First-principles data

Compound	System	Method	Remark	Gibbs energy of activation at 80 °C taken as the largest increase from the reactants or any preceding minimum [kJ mol⁻¹]	log10 k (Eyring, per bond, k in s⁻¹, 80 °C, 1 M etchant)
Si–O bond cleavage in Si(OH)$_{3}$-OSiH$_{3}$ (a cluster model of SiO$_{2}$) by HF$_{2}$⁻ in aqueous solution	4 additional explicit H₂O, etchant at 1 mol L⁻¹, associative reaction path	ωB97M-V/SMD//B3LYP-D4	this method missed its lab check; the change with temperature is unreliable	63.6	3.5